DFT results

We ran PBE0-D3(BJ) on gaseous Cu(EtCp)2 and found that its permanent dipole moment is 0.77 D, its energy of the highest occupied molecular orbital is -5.38 eV, its calculated HOMO–LUMO gap is 2.56 eV, its ZPE is 731.1 kJ/mol, its standard molar entropy at 298 K is 531 J/(mol K) and its harmonic IR peak position of the most intense band is 3125 1/cm.

When a random atom in amorphous InGaZnO_x (In/Ga/Zn molar ratio 5/1/6) (defect-free) is calculated with LAK ΔSCF on r2SCAN geometries (remark: not checked against measurements; a learned potential made the glass), the O 1s core-level binding energy shift relative to the O average in the defect-free film, averaged over the 5 sites bonded to 1 In and 3 Zn is 0.14 eV, the Zn 2p BE shift vs. the defect-free film's Zn mean (average of 8 sites) is -0.06 eV, the Zn 2p core-level binding energy shift relative to the Zn average in the defect-free film (minimum over 8 sites) is -0.28 eV, the Zn 2p core-level shift (CLS) from the mean Zn 2p BE of the defect-free film, maximum across 8 sites is 0.37 eV, the dispersion (1 s.d.) of zinc 2p core-level shifts among 8 sites is 0.21 eV and the mean Zn 2p binding energy of the 5 sites bound to 4 O minus that of all Zn atoms in the defect-free film is -0.05 eV.

We ran r2SCAN+rVV10 on the reaction Mo(CO)6 → Mo(CO)5* + CO* at a full inhibitor layer of 1-hexyne (bound by BuCCH → C6H9* + ½ H2; 5.4 per nm²), less one molecule per cell, on bare (110) face of tungsten (1.48 nm² cell) (remark: not checked against measurements; a structure isn't fully relaxed; other bonds change too; the top may be a constrained point on the way into the layer; the true top may be higher) and found that its apparent barrier (transition state vs. separated reactants) is 1.39 eV and its shift of the transition-state energy by the inhibitor, inhibited less uninhibited surface, each at its best site is 6.99 eV.

We ran LAK on r2SCAN geometries on an O atom (bonded to 2 In and 1 Zn; 3.71 Å from the defect) at interstitial H (charge -1; as H on metal; nearest metals Zn at 1.8 Å, In at 1.9 Å, Zn at 2.5 Å, Ga at 2.8 Å and In at 3.1 Å) in a-InGaZnO4 at a low density of 5.53 g/cm³ (remark: such values missed their lab check; a learned potential made the glass; usually not the lowest form at this charge) and found that its oxygen-17 quadrupolar coupling C_Q is 3.49 MHz.